B3LYP-D4/C-PCM gives the intermediate in the aqueous cleavage of the Si-B bond of SiH2(OH)-BH3⁻ (a cluster model of boron-doped silicon) by water (helped by NH3) (3 further explicit waters, etchant at 1 mol/L, direct path with no adduct; at this point: with the bond whole) a length of the Si–B bond to the leaving group of 2.404 Å.